Calculations on a (100)-oriented In<sub>2</sub>GaAl<sub>2</sub>As<sub>5</sub> surface (space group No. 5) (9.2 Å film) with r²SCAN yield an electron affinity χ of 3.7 eV. With vdW-DF2, we obtain for a (11-20)-oriented In<sub>3</sub>AlN<sub>3</sub>P surface (space group No. 156) (7.1 Å film) an electron affinity χ of 4.6 eV. Calculations on a (010)-oriented Ga<sub>2</sub>Al<sub>3</sub>As<sub>5</sub> surface (space group No. 8) (8.0 Å film) with vdW-DF3-opt2 yield an electron affinity χ of 4.3 eV. Calculations on the orthorhombic CaPtH4 (110) surface (space group Immm) (12.0 Å thick film) with GGA-PBEsol yield an electron affinity χ of 3.9 eV. Calculations on a (100)-oriented In<sub>4</sub>GaNAs<sub>4</sub> surface (space group No. 82) (18.2 Å film) with LDA yield an electron affinity χ of 4.5 eV. With GGA-PBEsol, we obtain for the (010) surface of Zn2SeTe (space group Cm) (6.2 Å film) an electron affinity χ of 3.8 eV. Calculations on an atomically thin sheet of InSbS (space group No. 12) (4 layers) with LDA yield an electron affinity χ of 4.3 eV. Calculations on a (101)-oriented surface of cadmium oxide (CdO) (space group No. 87) (10.4 Å film) with LAK yield an electron affinity χ of 4.7 eV. Calculations on a (010)-oriented CsSnFBr<sub>2</sub> surface (space group No. 11) (6.6 Å film) with GGA-PBEsol (remark: doubtful: the cells may differ in a second way, such as a distortion that only some of them made, so their differences needn't come from the stated change) yield an electron affinity χ of 2.6 eV. Calculations on the (100) surface of Na2CN2 (space group C2/m) (9.5 Å film) with r²SCAN yield an electron affinity χ of 1.4 eV. Calculations on a (11-20)-oriented FrOsF<sub>6</sub> surface (space group No. 148) (8.1 Å film) with GGA-PBEsol yield an electron affinity χ of 5.4 eV. Calculations on a (11-20)-oriented CaBe<sub>2</sub>P<sub>2</sub> surface (space group No. 164) (9.3 Å film) with GGA-PBEsol yield an electron affinity χ of 3.0 eV. With LDA, we obtain for a sheet of Hf5S5Se3Te2 (space group Cm) (2 layers) (remark: doubtful) an electron affinity χ of 5.1 eV. Calculations on the (100) surface of MgAl2GeN4 (space group I-42m) (11.3 Å film) with HSE yield an electron affinity χ of 5.7 eV. Calculations on the (010) surface of Sr2FeNbO6 (space group P21/c) (5.6 Å film) with r²SCAN (remark: not the ground state) yield an electron affinity χ of 2.6 eV. Calculations on a (110)-oriented InGa<sub>2</sub>Al<sub>2</sub>N<sub>5</sub> surface (space group No. 107) (4.3 Å film) with HSE yield an electron affinity χ of 3.1 eV.